- Al5 P1 Sb4 (R3m), substitutional Pb on the Al site (PbAl) (site 1 of 5), site fraction 1/20: r²SCAN a 4.309 Å, unit-cell edge length c 52.40 Å, mean dopant–neighbour distance over the 4 closest atoms 2.849 Å, atomic volume change ΔΩ/Ω$_0$ 1.842 %
- Ag1 Cr1 Se3 Sr1 (P2$_1$/m): r²SCAN+rVV10 max. atomic spin moment m$_s$ 3.087 μ_B
- S8 Sn1 Ta1 Ti2 (C2/m), neutral S monovacancy (VS) (site 2 of 4), 24 atoms per supercell, pure elements as reference: rev-vdW-DF2 (remark: doubtful: it includes the strain energy of another functional's geometry) formation energy E$_f$ 2.78 eV
- Mo1 N2 Na4 O2 (P-1): PBEsol volume per atom 15.0 Å³ per atom
- Ag1 Al1 Co2 (P-6m2), substitutional Mg on the Ag site (MgAg), site fraction 1/9: PBEsol density of states N(E) averaged over approximately E$_F$ ± 0.4 eV 1.131 states/eV per atom
- CaRhGeSi2 (I4mm), (100) surface, 6.2 Å film: HSE06 calculated VBM–CBM gap 0.00 eV
- Au1 Mg1 Sb1, film, in (110) orientation,, about 11 Å thick, orientation given in the ordered crystal's axes, with zinc in place of the outermost magnesium: vdW-DF2 density of states N(E) averaged over approximately E$_F$ ± 0.2 eV 0.207 states/eV per atom
- Ca2 Cu2 Ga1 (C2/c), (010) facet, 5.6 Å slab: HSEsol density of states N(E) averaged over approximately E$_F$ ± 0.2 eV 0.536 states/eV per atom
- Pt1 S3 Se1 Zr1 (P3m1), substitutional Cl on the S site (ClS) (site 3 of 3), site fraction 1/12: r²SCANh calculated ε(lowest unoccupied) − ε(highest occupied) 0.000 eV
- In1 S1 Sb1 Se2, neutral Se monovacancy (VSe) (next to 3 Sb) in a sheet, 35-atom simulation cell: HSE06 (remark: doubtful) IP 5.50 eV
- Ag2 Hf5 Ta1 (P-4m2): HSE06 density of states N(E) averaged over approximately E$_F$ ± 0.4 eV 0.694 states/eV per atom
- Ir1 Pt2 Sn4 (R-3m), (10-11) facet, 10.9 Å slab: HSEsol (remark: doubtful: it includes the strain energy of another functional's geometry) surface energy σ 1.08 J/m²
- F1 H4 Na5 (C2/m), (110) facet, 9.5 Å slab: HSE06 calculated minimum vertical band gap 3.726 eV
- Br4 F2 Rb2 Ta1 (C2/m), (110) facet, 5.9 Å slab: HSE06 density of states N(E) averaged over approximately E$_F$ ± 0.2 eV 0.540 states/eV per atom
- Ca1 Cu2 Ga2 Sc1 (P-3m1), neutral Ga on the Sc site (GaSc), 36-atom simulation cell: r²SCAN average outward displacement of the defect's nearest neighbors -0.042 Å, max. displacement of host atoms 0.120 Å
- rock-salt NpN, (001) facet, 14.4 Å slab: PBEsol surface energy σ 1.65 J/m²
- FeSi-type PdAl, substitutional Pt on the Pd site (PtPd), site fraction 1/16: TM density of states N(E) averaged over approximately E$_F$ ± 0.4 eV 0.275 states/eV per atom
- N7 Sc4 Y3 (Immm), neutral Y monovacancy (VY) (site 2 of 2), 28-atom simulation cell: DD-r²SCANH (remark: doubtful: the moment doesn't fit the electron count, so bands are partly filled on this k-mesh) calculated max. energy gap near E$_F$ 0.574 eV, calculated ε(lowest unoccupied) − ε(highest occupied) 0.000 eV, net spin magnetic moment per cell 2.25 μ_B, max. atomic spin moment m$_s$ 0.564 μ_B
- As4 In7 P3 (Imm2), neutral As on the In site (AsIn) (site 2 of 4), 28 atoms per supercell, pure elements as reference: HSE06 (remark: doubtful: it includes the strain energy of another functional's geometry) formation energy E$_f$ 2.18 eV
- Ba3 Ca1 Sr2 (Cmmm): r²SCAN volume per atom 57.6 Å³ per atom
- andalusite (Al$_2$SiO$_5$), substitutional Ga on the Si site (GaSi), site fraction 1/4: PBEsol calculated max. energy gap near E$_F$ 4.635 eV, calculated ε(lowest unoccupied) − ε(highest occupied) 0.000 eV; vs measured: undoped Al2SiO5 (andalusite, Pnnm): band gap 9.2 eV (300 K, normal-incidence specular reflectance)
- Al2 S1 Se2 (Imm2), (110) facet, 10.8 Å slab: rMS-RPBEl IP 6.39 eV
- ThCr2Si2-type GdIr$_2$Si$_2$, (100) facet, 8.1 Å slab: v2-sregTM (remark: not the ground state) density of states N(E) averaged over approximately E$_F$ ± 0.2 eV 0.606 states/eV per atom, spin polarisation near the Fermi level -1.11 %, max. atomic spin moment m$_s$ 6.822 μ_B
- In1 Ti3 (Pm-3n), neutral In monovacancy (VIn), 32-atom simulation cell: r²SCAN average outward displacement of the defect's nearest neighbors -0.038 Å, max. displacement of host atoms 0.038 Å
- Nb2 Ti1 Zn6 (P6/mmm), (10-10) facet, 12.6 Å slab: TM density of states N(E) averaged over approximately E$_F$ ± 0.2 eV 0.756 states/eV per atom
- Mg2AuAg (Fm-3m), (110) surface, 9.2 Å film: HSE06 density of states N(E) averaged over approximately E$_F$ ± 0.2 eV 0.311 states/eV per atom
- Ba3 Bi4 Sc2 (C2/m), (110) facet, 13.8 Å slab: HSEsol (remark: doubtful: the k-mesh, or the interpolation on it, may be too coarse) calculated VBM–CBM gap 0.91 eV
- Al1 Ir1 Li1 Ta1 (F-43m), neutral Ta on the Li site (TaLi), 32-atom simulation cell: DD-r²SCANH (remark: doubtful) net spin magnetic moment per cell 2 μ_B
- Ca1 Ge1 Ir2 Si1 (P4/nmm): r²SCAN+D3(BJ)-ATM volume per atom 17.1 Å³ per atom
- Cd4 S1 Se4 Zn1 (R3m), neutral S on the Se site (SSe) (site 1 of 4), 30 atoms per supercell, pure elements as reference: r²SCAN+rVV10 (remark: doubtful: it includes the strain energy of another functional's geometry) formation energy E$_f$ -0.22 eV
- As3 Cd2 P1 Si2 (C2): HSE06 orientationally averaged effective hole mass (harmonic average) 0.209 m_0
- Y2IrNi (Fm-3m), (110) surface, 4.8 Å film: HSE06 (remark: doubtful: it includes the strain energy of another functional's geometry) surface energy σ 1.14 J/m²